{"formula": "bare Cu(111)", "case": "ordered monolayer of the alcohol C4H10O (R-OH → RO* + ½ H2, R = butyl)", "xc": "rev-vdW-DF2", "remark": "not checked against measurements; a small difference, which magnifies errors", "differential reaction energy per molecule from 3.64 to 4.55 molecules/nm² (negative = favorable) [eV]": -0.3, "differential reaction energy per molecule from 4.55 to 5.21 molecules/nm² (negative = favorable) [eV]": 0.0}